Sc₃AsTe [P2₁/m], substitutional La impurity at the Sc site (12-fold site), 1 of 18 replaced / optB88-vdW (remark: doubtful: it includes the strain energy of another functional's geometry) / ΔE_sub: -0.13 eV
Pt₅NiP [P4/mmm], substitutional Cu impurity at the Ni site, 1 of 4 replaced / r2SCAN meta-GGA (remark: doubtful) / ΔE_sub: -1.11 eV
eta2-AlCu [C2/m], In substituting for Cu (site 3 of 3), 1 in 15 / BEEF-vdW (remark: doubtful: it includes the strain energy of another functional's geometry) / ΔE_sub: 2.18 eV
Mn₂Co₂₁B₆ [Fm3̄m], substitutional Cu impurity at the Co site (3-fold site), 1 of 21 replaced / HSE06 hybrid DFT (remark: doubtful: it includes the strain energy of another functional's geometry) / ΔE_sub: -0.37 eV
HfTaNi₆ [P6̄m2], substitutional Pt impurity at the Ni site (site 1 of 2), 1 of 18 replaced / SOGGA / ΔE_sub: -0.65 eV
A15 Ti3Ir [Pm-3n], Li substituting for Ti, 1 in 24 / r2SCAN meta-GGA / ΔE_sub: 1.44 eV
TaNbCo₃Cu [R3m], substitutional Hf impurity at the Ta site, 1 of 4 replaced / PET-OMat-S (machine-learned potential) / ΔE_sub: -0.55 eV
MoAl5 [P6322], Ru substituting for Al (site 2 of 3), 1 in 40 / r2SCAN+SOC / ΔE_sub: 0.23 eV
Na₂PdO₃ [C2/m], substitutional Ca impurity at the Na site (site 2 of 3), 1 of 12 replaced / r2SCAN+SOC (remark: doubtful: a missing or small moment may come from starting with too little spin, or none) / ΔE_sub: -2.54 eV
PbNbF₆ [Fm3̄m], substitutional Ta impurity at the Nb site, 1 of 4 replaced / r2SCAN meta-GGA / ΔE_sub: -0.16 eV
WC-type TaN, substitutional Re impurity at the Ta site, 1 of 18 replaced / HSE06 hybrid DFT / ΔE_sub: 4.04 eV
beta-MoGe2 [I4/mmm], Sb substituting for Ge, 1 in 18 / DFT (PBEsol) / ΔE_sub: 0.98 eV